MoN (Pnma, orthorhombic), carbon interstitial migration, in its stable configuration C displaces N and occupies its site, along [001], where diffusion is fastest, CH$_{4}$ and H$_{2}$ partial pressures of 1 bar each, dilute limit assumed, compound formation neglected
functional: r2SCAN+rVV10 + harmonic transition-state theory on rescaled r2SCAN geometries and vibrations
remark: not checked against measurements; the defect's cell may have distorted, which slightly raises its energy; a lower path may have been missed; reaching this path from the most stable site may cost more
base-10 logarithm of the permeability in atoms per meter per second at 100 °C: -72.4
base-10 logarithm of the permeability in atoms per meter per second at 400 °C: -27.7
base-10 logarithm of the permeability in atoms per meter per second at 800 °C: -6.7

NbAl3 (I4/mmm), Cl migration by the interstitial mechanism, in the fastest direction, within the (001) plane, under 1 bar each of HCl and H2, as if the solution stayed dilute and no compound formed
functional: r2SCAN + harmonic transition-state theory
remark: not checked against measurements
base-10 logarithm of the permeability in atoms per meter per second at 100 °C: -75.4
base-10 logarithm of the permeability in atoms per meter per second at 400 °C: -34.0
base-10 logarithm of the permeability in atoms per meter per second at 800 °C: -14.8